Within HSE06-D3(BJ)//r²SCAN+rVV10, the reaction Mo(PhEt)2 → Mo(PhEt)* + PhEt (Mo(PhEt)2 = bis(ethylbenzene)molybdenum) on amorphous Al2O3 with 7.2 OH per 100 Å² of surface (2.22 nm² supercell) (remark: not checked against measurements; one patch of a glass that a learned potential made; other bonds change too; the slab has a lower form) is found to have an energy of the adsorbed products relative to the separated reactants of 0.49 eV, a reaction energy from the separated reactants to the separated products of 1.22 eV and a by-product desorption energy of 0.73 eV.
Within RPBE//rev-vdW-DF2, the Langmuir–Hinshelwood step H* + Ir(CH3CH(CH2)CH3)(CO)3* → CH3CH(CH3)CH3* + Ir(CO)3* on IrAl(110) (Al/Ir-terminated) (remark: this method puts whole depositions too far uphill) is found to have a reaction energy with each species adsorbed separately of -0.59 eV.
Within optB88-vdW//r²SCAN+rVV10, the reaction SiMe3(NMe2) → SiMe3* + NMe2* (opening one of the surface's Si-Si bonds; SiMe3(NMe2) = (dimethylamino)trimethylsilane) on H-terminated Si(100)-(2×1), one H per surface dimer atom (1.18 nm² supercell) (remark: not checked against measurements) is found to have an energy of the adsorbed products relative to the separated reactants of -0.21 eV.
Within RPBE//rev-vdW-DF2, CH3NH* → CH2NH* + H* on Ru(0001) (remark: not checked against measurements) is found to have a reaction energy with each species adsorbed separately of -0.08 eV.